HSE06+D3 predicts that InGa$_3$Te$_3$S (P3m1, no. 156) (-1% equibiaxial strain in (0001)) has a calculated bandgap energy of 1.44 eV. HSE06 gives Si$_2$N$_2$O (disilicon dinitride oxide) (Cmc2$_1$, no. 36) (+1.6% equibiaxial strain in (100)) a calculated bandgap energy of 6.42 eV. HSE06 predicts that ZnBeSe$_2$ (zinc beryllium selenide) (I-42d, no. 122) has a calculated bandgap energy of 3.61 eV. LDA gives Cs2Li2PtO4 (C2/m) a calculated bandgap energy of 0.65 eV. HSE06 gives Hf3N2 (R-3m) (on the lattice of Ti3N2) a calculated bandgap energy of 0.00 eV. r2SCAN predicts that RbAuF$_6$ (rubidium gold fluoride) (R-3m, no. 166) (fixed CsAuF$_6$ cell) has a calculated bandgap energy of 2.88 eV. HSE06 predicts that Cd$_2$SnO$_4$ (cadmium orthostannate) (Pbam, no. 55) has a calculated bandgap energy of 2.05 eV. HSE06 predicts that MgYZn$_2$In intermetallic (I-4m2, no. 119) has a calculated bandgap energy of 0.00 eV. HSE06 gives Ag$_3$BiS$_4$ (silver bismuth sulfide) (C2/m, no. 12) (fixed Ag$_3$BiSe$_4$ cell) a calculated bandgap energy of 0.00 eV. DD-r2SCANH predicts that BeZn$_3$S$_4$ (beryllium zinc sulfide) (P-43m, no. 215) has a calculated bandgap energy of 4.52 eV. HSE06 predicts that Cd$_2$SrAs$_2$ (cadmium strontium arsenide) (P-3m1, no. 164) has a calculated bandgap energy of 0.88 eV. evGW0@r2SCAN gives Sb$_2$Se$_2$Te (C2/m, no. 12) a calculated bandgap energy of 0.55 eV. HSE06 gives Zr$_2$MoPd intermetallic (P4/mmm, no. 123) (fixed Ta$_2$MoPd cell) a calculated bandgap energy of 0.00 eV. HSE06 gives WRu$_3$Al$_2$ intermetallic (P4/mmm, no. 123) a calculated bandgap energy of 0.00 eV. PBEsol predicts that Zr2WMo3N6 (P312) has a calculated bandgap energy of 0.00 eV. HISS gives rhombohedral sulphur a calculated bandgap energy of 3.91 eV. When S (Fddd) is measured, the band gap is 2.65 eV (298 K). GW (G₀W₀@r2SCAN) gives Sn3PtS7Te (R3m) a calculated bandgap energy of 1.14 eV. PBEsol gives Lu$_3$ScB$_8$ (lutetium scandium boride) (P6/mmm, no. 191) (+2% biaxial strain parallel to (11-20), zero out-of-plane strain) a calculated bandgap energy of 0.00 eV. mBJ gives K$_2$SrMgP$_2$ (potassium strontium magnesium phosphide) (P-4m2, no. 115) a calculated bandgap energy of 2.35 eV. HSE06 gives V$_4$WRu intermetallic (Cmmm, no. 65) (-3% equibiaxial strain in (001)) a calculated bandgap energy of 0.00 eV. r2SCAN predicts that Ba$_3$SrAsSbBr$_2$ (Pm, no. 6) has a calculated bandgap energy of 1.21 eV. revTPSS predicts that SrHfO3 (Cmcm) (+3% biaxial strain in the (001) plane, other dimensions held) has a calculated bandgap energy of 3.11 eV. Measurements on unstrained SrHfO3 (cubic perovskite, Pm-3m) find a band gap of 6.1 eV. HSEsol predicts that Ag$_2$Al intermetallic (Cm, no. 8) has a calculated bandgap energy of 0.00 eV. HISS gives In$_3$Ga$_2$P$_3$As$_2$ (Imm2, no. 44) (+1% equibiaxial strain in (001)) a calculated bandgap energy of 1.59 eV.